First-principles data

rutile TiO₂–GeO₂ with (100) superlattice ordering, 2 and 1 cation planes in turn, stress-free, space group Pnnm / r2SCAN+rVV10 (remark: not checked against measurements) / effective coordination number of Ge 6 / maximum Ge displacement from the ideal position 0.00 angstrom / maximum O displacement from the ideal position 0.07 angstrom
B32 GaLi / DFT-PBEsol / length of lattice vector a 6.155 angstrom; vs measured: a = 6.2 Å (NaTl type)
Ag₅RbSe₃ in P4/nbm, #125, structure optimized with r2SCAN / r2SCAN+SOC (remark: its Fermi surface is small, so slight doping could change this greatly) / ρλ along the a axis at constant λ 423 ×10⁻¹⁶ Ω m² / product of bulk resistivity and electron mean free path for current along c, with constant mean free path 882 ×10⁻¹⁶ Ω m² / constant-mean-free-path ρλ (harmonic mean over the three principal axes) 512 ×10⁻¹⁶ Ω m²
the gas-phase reaction InH2F → InH2 + F / ωB97M(2)//PBE0-D3(BJ) (remark: not checked against measurements) / enthalpy of bond dissociation at 298 K 497.6 kJ/mol
Al3Nb in I4/mmm, Al vacancy, D022 structure / PBEsol + transition-state theory with r2SCAN vibrations (remark: the same calculation in r2SCAN missed its lab check on diffusion in compounds) / lg D of the defect itself, ⊥ c, 300 °C, D in cm² s⁻¹ -9.3
amorphous InGaO_x (In/Ga = 3/1), O atom (bonded to 2 In and 1 Ga at 1.84 to 2.15 Å) (the higher in coupling of 2 such), quenched, defect-free, sample ID 3 / LAK on r2SCAN geometries (remark: such values missed their lab check; a learned potential made the glass) / ¹⁷O C_Q 4.58 MHz
gas-phase reaction Ni(PF3)4 → Ni(PF3)3 + PF3 / a collision-limit estimate on PBE0-D3(BJ) (remark: not checked against measurements) / log10 of an upper bound on the high-pressure rate constant in s⁻¹ at 200 °C 4.6 / log10 of an upper bound on the high-pressure rate constant in s⁻¹ at 300 °C 7.6 / log10 of an upper bound on the high-pressure rate constant in s⁻¹ at 400 °C 9.6
gaseous PMe2(NEt2) / PBE0-D3(BJ) / P-L bond length (L bound through C) 1.837 angstrom / P-L bond length (L bound through N) 1.694 angstrom / intrinsic atomic orbital partial charge on the central phosphorus 0.70 e / net atomic charge of the central phosphorus atom by Bader partitioning 1.78 e
pristine NiAl (110) facet, surface Al atom (bonded to 6 Ni and 3 Al, and to N of the adsorbate; 0.2 Å above the adsorbate-free surface's top heavy atom) beside intact adsorbed SiH3(NMe2), surface concentration Γ = 1.08 nm⁻² / PBEsol ΔSCF on r2SCAN+rVV10 geometries (remark: its lab check passed, but had no case like this) / Al 2p3/2 binding energy shift relative to the substrate peak 0.41 eV
diamond cubic Si in Fd-3m, B on Si's site next to interstitial Fe, charge 0, spin 3/2, about C3v symmetry, nucleus: Fe with 1 B at 2.26 Å and 9 Si at 2.40 to 2.81 Å, part of the defect and with the most spin / DD-PBE0 on HSE06 geometries / net spin within the atom's Voronoi cell 2.470 electrons
splitting of Co(CH₂CHCH₂)(CO)₃* into Co(CH₂CHCH₂)(CO)₂* + CO* on the mixed cobalt/silicon-terminated CoSi(100) surface / harmonic transition-state theory on r2SCAN+rVV10//rev-vdW-DF2 (remark: the same calculation in rev-vdW-DF2 missed its lab check on barriers; the energy of spin polarization is rev-vdW-DF2's; the slab's lower magnetic state isn't used) / 200 °C forward rate constant, log10(k/s⁻¹) 9.3 / 300 °C forward rate constant, log10(k/s⁻¹) 10.1 / 400 °C forward rate constant, log10(k/s⁻¹) 10.7
cubic perovskite BaNbO3 in Pm-3m / DFT-r2SCAN / length of lattice vector a 4.100 angstrom; vs measured: a = 4.085 Å (perovskite, first of two samples, powder diffraction)
Li and In co-doped wurtzite ZnO (8.33% and 8.33% of cation sites, respectively), no applied stress, one SQS realization with cell contents Zn₄₀Li₄In₄O₄₈, uniformly poled (one domain) / r2SCAN+rVV10 (remark: not checked against measurements) / elastic constant C11 188 GPa / elastic constant C12 118 GPa / elastic constant C13 100 GPa / elastic constant C33 168 GPa / elastic constant C44 35 GPa
O* + NH₂* → OH* + NH* on Si-terminated TaSi₂(10-12) / rev-vdW-DF2 (remark: the barrier may be too low, as DFT didn't follow the whole path) / stretched N-H bond length in the TS geometry (bond breaking) 1.42 angstrom / length of the forming H-O bond in the transition state 1.13 angstrom / abs(ν_imag) at the TS, rigid slab 503 1/cm / net atomic Bader charges summed over the adsorbate in the transition state -2.09 e / ΔE_ZPE‡ for the forward reaction -0.13 eV
pair of neutral Ne and Pt atoms in vacuum, lowest-lying state found, rV(r)/(Z_1Z_2) in atomic units / scalar-relativistic r2SCAN (remark: not checked against measurements) / screening function at r = 0.25 Å 0.166 / screening function at r = 0.3 Å 0.128 / screening function at r = 0.35 Å 0.0997 / screening function at r = 0.4 Å 0.0794 / screening function at r = 0.45 Å 0.0640 / screening function at r = 0.5 Å 0.0517
clean (110) surface of tungsten, HfCl4 adsorbed on a full inhibitor layer of trimethoxy(phenyl)silane (bound by SiPh(OMe)3 → SiC9H13O3* + ½ H2; 1.3 per nm²), simulation cell cross-section 1.48 nm² / transition-state theory on rev-vdW-DF2//r2SCAN+rVV10 (remark: not checked against measurements; the inhibitors move aside, over an unknown barrier; with estimated vibrations) / kB T² d ln k_des/dT for molecular desorption at 250 °C 1.27 eV / log10 k_des (k_des in s⁻¹) for desorption of the intact molecule at 150 °C 3.2 / log10 k_des (k_des in s⁻¹) for desorption of the intact molecule at 250 °C 6.1 / log10 k_des (k_des in s⁻¹) for desorption of the intact molecule at 350 °C 8.1